When TiRhCo<sub>4</sub> (F-43m) is calculated with r2SCAN (remark: doubtful), the lattice constant a is 6.632 Å.
We ran r2SCAN on Li<sub>2</sub>Ba<sub>2</sub>SbBi (P-6m2) and found that its lattice constant a is 4.966 Å and its lattice constant c is 9.233 Å.
We ran r2SCAN on La<sub>2</sub>Au<sub>2</sub>Al (P4/mbm) and found that its lattice constant a is 7.995 Å, its lattice constant c is 4.047 Å, its density is 8.971 g/cm³, its mean distance to the nearest neighbour is 2.991 Å and its shortest distance between two atoms is 2.913 Å.
When Sn substituting for Zn in stannite Cu2ZnSiTe4 (I-42m) (1 in 4) is calculated with r2SCAN, the lattice constant a is 6.078 Å, the lattice constant c is 11.87 Å, the mean distance from the doped site to its 4 nearest neighbours is 2.989 Å and the change in volume per atom is 3.123 %.